crystal	space group	system	measured	method	remark	result
Cu2GeSe3	P31m	bismuth substituting for germanium (BiGe), 1 in 6	-	PET-MAD-S 1.6 (machine-learned potential)	-	energy of substitution 0.16 eV
Ti4C2PSe	P-6m2	neutral carbon vacancy defect (VC), 32-atom cell, from the pure elements	-	PET-MAD-S 1.6 (machine-learned potential)	-	energy of formation 2.78 eV
ScZrNi4Al2	P-6m2	-	-	PBEsol	-	ΔEf -0.62 eV per atom
(11-20)-oriented ScSb surface	P63/mmc	10.2 Å film	-	r²SCAN	-	average distance from each atom to its closest neighbor 2.859 Å; height difference between the highest and lowest nuclei in the film 8.659 Å; minimum interatomic distance 2.821 Å
Sr2Mg4InGa3	P-4m2	neutral magnesium-on-gallium antisite (MgGa) (5-fold site), 30-atom cell	-	LDA	-	density of states within about 0.4 eV of the Fermi energy 0.514 states/eV per atom
YGaN2	P3121	-	-	r²SCAN	-	average volume per atom 13.8 Å^3/atom
Co3Ni5Cu2	P3m1	aluminum substituting for nickel (AlNi) (site 5 of 5), 20% Al	-	HSE06	doubtful: the cell isn't fully relaxed	density of states within about 0.4 eV of the Fermi energy 0.367 states/eV per atom; spin polarization near the Fermi level -35.65 %; M_tot per cell 9.14 μ_B; maximum atom-resolved spin moment 2.176 μ_B
(110)-oriented Ir2PdGa3 surface	P4/mmm	4.1 Å film	-	HSE06	-	WF 4.94 eV
La5Pb3C	P63/mcm	phosphorus substituting for carbon (PC), 1 in 4	-	HSE06	-	density of states within about 0.4 eV of the Fermi energy 0.583 states/eV per atom
Hf3AlC	Cmcm	N substituting for C, 1 in 6	-	PBEsol	-	density of states within about 0.4 eV of the Fermi energy 0.563 states/eV per atom
ZnSn2	Fm-3m	-	-	BEEF-vdW	doubtful	density of states within about 0.4 eV of the Fermi energy 0.361 states/eV per atom
Ba2SnTe3	P-3m1	-	-	HSE06	-	calculated E_gap 1.91 eV
MgZnS2	P-4m2	gallium substituting for magnesium (GaMg), 1 in 8	-	PBEsol	-	energy of substitution 2.75 eV
TiTaMo2	P4mm	neutral interstitial hydrogen (H_i), 32-atom cell, from the pure elements	-	BEEF-vdW	doubtful: it includes the strain energy of another functional's geometry	energy of formation -0.26 eV
C49 TiSi2	Cmcm	Cd substituting for Si (12-fold site), 1 in 20	-	PBEsol	-	density of states within about 0.4 eV of the Fermi energy 0.299 states/eV per atom
Fe3Al	Fm-3m	Sc substituting for Al, 1 in 8	-	r2SCAN+rVV10	-	density of states within about 0.4 eV of the Fermi energy 0.710 states/eV per atom; spin polarization near the Fermi level -50.36 %; M_tot per cell 59.17 μ_B; maximum atom-resolved spin moment 2.709 μ_B
Mg2ZrIr3	Cmmm	(010) surface, 20.1 Å film	-	r2SCAN+SOC	-	calculated E_gap 0.00 eV
Au3Cu	Pm-3m	Hg substituting for Au, 16.7% Hg	-	MS1	-	density of states within about 0.4 eV of the Fermi energy 0.283 states/eV per atom
Pt5S2Se3Te5	P3m1	antimony substituting for tellurium (SbTe) (site 4 of 5), 1 in 15	-	r2SCAN+D3(BJ)	-	density of states within about 0.4 eV of the Fermi energy 0.286 states/eV per atom
(111)-oriented Nb surface	Fd-3m	15.4 Å film	bulk Nb (phase not stated): band gap 0 eV (a metal, no gap)	HSE06	-	calculated E_gap 0.00 eV
(010)-oriented Ir6Zn5Ge surface	Cmmm	12.7 Å film	-	PBEsol	-	WF 5.07 eV
(110)-oriented Ba3Ag5 surface	Cmcm	8.9 Å film	-	PBEsol	-	calculated E_gap 0.00 eV
Ca4Nb4SnGe3	Amm2	-	-	r²SCAN	-	calculated density 5.286 g cm⁻³; average distance from each atom to its closest neighbor 2.873 Å; unit cell dimension a 5.770 Å; length of lattice vector b 5.768 Å; unit-cell edge length c 16.40 Å; avg. distance from Ge to its 9 NNs 2.962 Å
(110)-oriented V3Al surface	P4/mmm	8.6 Å film	-	HSE06	doubtful: it includes the strain energy of another functional's geometry	surface formation energy 2.60 J/m2